- osmium disilicide (C2/m, No. 12), electrons as charge carriers: r2SCAN+SOC (remark: The undoped crystal's own electrons and holes change the coefficient by 10 μV/K or more up to 10²⁰ per cm³ at 300 K, up to 10²⁰ at 600 K and up to 10²¹ at 900 K, and the second set's often at heavier doping and lower temperature too. Those values, of which some even have their sign reversed, hang on the overlap, and on giving electrons and holes the same relaxation time. HSE06 gives these bands a gap of 0.24 eV) 300 K Seebeck coefficient when doped to 1e+18 carriers per cubic centimeter 42 μV K⁻¹, 300 K Seebeck coefficient when doped to 1e+19 carriers per cubic centimeter 40 μV K⁻¹, 300 K Seebeck coefficient when doped to 1e+20 carriers per cubic centimeter 24 μV K⁻¹, 300 K Seebeck coefficient when doped to 1e+21 carriers per cubic centimeter -35 μV K⁻¹
- MgAl₂Te₄ (I4̄, No. 82), electrons as charge carriers: r2SCAN+SOC 300 K Seebeck coefficient when doped to 1e+18 carriers per cubic centimeter -524 μV K⁻¹, 300 K Seebeck coefficient when doped to 1e+19 carriers per cubic centimeter -328 μV K⁻¹, 300 K Seebeck coefficient when doped to 1e+20 carriers per cubic centimeter -152 μV K⁻¹, 300 K Seebeck coefficient when doped to 1e+21 carriers per cubic centimeter -54 μV K⁻¹
- Cs3BAs2 (C2/c), electrons: r2SCAN+SOC 300 K Seebeck coefficient when doped to 1e+18 carriers per cubic centimeter -521 μV K⁻¹, 300 K Seebeck coefficient when doped to 1e+19 carriers per cubic centimeter -325 μV K⁻¹, 300 K Seebeck coefficient when doped to 1e+20 carriers per cubic centimeter -152 μV K⁻¹, 300 K Seebeck coefficient when doped to 1e+21 carriers per cubic centimeter -43 μV K⁻¹
- tristrontium tungstate (C2/m, No. 12), electrons as charge carriers: r2SCAN+SOC 300 K Seebeck coefficient when doped to 1e+18 carriers per cubic centimeter -534 μV K⁻¹, 300 K Seebeck coefficient when doped to 1e+19 carriers per cubic centimeter -338 μV K⁻¹, 300 K Seebeck coefficient when doped to 1e+20 carriers per cubic centimeter -166 μV K⁻¹, 300 K Seebeck coefficient when doped to 1e+21 carriers per cubic centimeter -84 μV K⁻¹